Simulation summary

With HSE06 hybrid DFT, we obtain for SnSr₂O₄ (space group P4₂/ncm) (under uniaxial strain of +0.5% in the [001] direction) an E_onset (α = 10 μm⁻¹) of 5.658 eV, a R at 589 nm of 8.677 %, a refractive index at a wavelength of 589 nm of 1.835, an optical extinction coefficient at a wavelength of 589 nm of 0.000, a refractive index at a wavelength of 193 nm of 2.179 and an optical extinction coefficient at a wavelength of 193 nm of 0.230.

With HSE06 hybrid DFT, we obtain for TiAl₂BaO₆ (space group R3̄) (remark: doubtful) a hole effective mass mh* harmonically averaged over directions of 1.912 m_e.